{"formula": "hexagonal GeSiC2", "sg": "#187", "case": "uniaxially strained by +0.5% along [11-20]", "xc": "r2SCAN+D3(BJ)", "lowest optical phonon frequency at Γ (imaginary shown as negative) [cm⁻¹]": 42.14}
{"formula": "rhombohedral In2O3 (indium sesquioxide)", "sg": "#148", "case": "strained +1.5% in shear between [11-20] and [1-100]", "xc": "r2SCAN", "E_strain [meV per atom]": 0.744, "tangential stress [GPa]": 1.182}
{"formula": "α-manganese(II) selenide", "sg": "#225", "xc": "PBEsol", "remark": "not the ground state", "density of electronic states g(E) within roughly 0.2 eV on either side of the Fermi level [states/eV per atom]": 0.609, "avg. Fermi velocity vF [10⁵ m/s]": 5.540, "DOS spin polarization near EF [%]": -25.08, "maximum atom-resolved spin moment [μB]": 3.961}
{"formula": "hexagonal KF2H", "sg": "#194", "xc": "r2SCAN", "static dielectric constant ε0": 5.0}
{"formula": "cubic Ba2AuSb", "sg": "#225", "case": "(001) in-plane biaxial strain of +4.5%", "xc": "M08-HX", "calculated direct band gap [eV]": 3.077}
{"formula": "rhombohedral KCe2FeO6", "sg": "#148", "xc": "PBEsol", "ΔHf [eV per atom]": -2.44}
{"formula": "tetragonal Au3Al", "sg": "#123", "xc": "PBEsol", "c-axis resistivity–mean free path product [10⁻¹⁶ Ω m²]": 8.957}
{"formula": "TlGaAl3As5", "sg": "Imm2", "xc": "r2SCAN+rVV10", "atomic volume [A^3/atom]": 24.0}
{"formula": "trigonal YSc3In2N6", "sg": "#156", "xc": "HSE06", "calculated direct band gap [eV]": 2.030}
{"formula": "trigonal Al6P5As", "sg": "#156", "xc": "PBEsol", "reciprocal of the direction-averaged inverse hole effective mass [m0]": 0.381, "G_VRH [GPa]": 44.41, "Young's modulus E in the Hill approximation [GPa]": 113.3, "second-order elastic constant C11 [GPa]": 152.2, "second-order elastic constant C12 [GPa]": 55.03}
{"formula": "M-type LuTaO4", "sg": "C2/c", "case": "-0.5% uniaxial strain along [001]", "xc": "PBEsol", "E_strain [meV per atom]": 0.264, "σ (uniaxial, tension positive) [GPa]": -1.437}
{"formula": "orthorhombic Ba3SrO4", "sg": "#65", "xc": "PBEsol", "lowest optical phonon frequency at Γ (imaginary shown as negative) [cm⁻¹]": 55.64}